{"compound": "gas-phase conversion of MoF₅ to MoClF₄ via protonolysis by HCl with release of HF", "method": "transition-state theory with Eckart tunneling on PBE0-D3(BJ)//ωB97X-D3(BJ)", "remark": "the same calculation in ωB97M-V missed its lab check on rates", "log10 rate constant (cm3 molecule-1 s-1, 100 °C, high-P limit)": -13.8, "log10 rate constant (cm3 molecule-1 s-1, 200 °C, high-P limit)": -13.7, "log10 rate constant (cm3 molecule-1 s-1, 300 °C, high-P limit)": -13.6, "log10 rate constant (cm3 molecule-1 s-1, 400 °C, high-P limit)": -13.6}
{"compound": "gas-phase abstraction reaction of H atoms with Ga(C₂H₅)₃ to give Ga(CH₃CH)(C₂H₅)₂ and H₂", "method": "transition-state theory with Eckart tunneling on ωB97M-V//ωB97X-D3(BJ)", "log10 rate constant (cm3 molecule-1 s-1, 100 °C, high-P limit)": -13.0, "log10 rate constant (cm3 molecule-1 s-1, 200 °C, high-P limit)": -12.5, "log10 rate constant (cm3 molecule-1 s-1, 300 °C, high-P limit)": -12.1, "log10 rate constant (cm3 molecule-1 s-1, 400 °C, high-P limit)": -11.7}
{"compound": "gas-phase reaction Hf(CH3O)(MeCp)2(CH3) + Si(OH)(NH2)3 → Hf(OSi(NH2)3)(MeCp)2(CH3) + CH3OH", "system": "second reactant: a molecular model of a silanol on nitride; surface modeled: silicon nitride", "method": "transition-state theory with Eckart tunneling on r2SCAN-D4//ωB97X-D3(BJ)", "remark": "not checked against measurements; overstated, as the saddle lies below the reactants", "log10 rate constant (cm3 molecule-1 s-1, 100 °C, high-P limit)": -16.0, "log10 rate constant (cm3 molecule-1 s-1, 200 °C, high-P limit)": -16.3, "log10 rate constant (cm3 molecule-1 s-1, 300 °C, high-P limit)": -16.5, "log10 rate constant (cm3 molecule-1 s-1, 400 °C, high-P limit)": -16.7}
{"compound": "gas-phase reaction HF + SiCl(OSiH3)3 → HCl + SiF(OSiH3)3", "system": "second reactant: a molecular model of a chloride; surface modeled: silica", "method": "transition-state theory with Eckart tunneling on CCSD(T)//ωB97X-D3(BJ)", "remark": "not checked against measurements", "log10 rate constant (cm3 molecule-1 s-1, 100 °C, high-P limit)": -31.9, "log10 rate constant (cm3 molecule-1 s-1, 200 °C, high-P limit)": -28.1, "log10 rate constant (cm3 molecule-1 s-1, 300 °C, high-P limit)": -25.7, "log10 rate constant (cm3 molecule-1 s-1, 400 °C, high-P limit)": -23.9}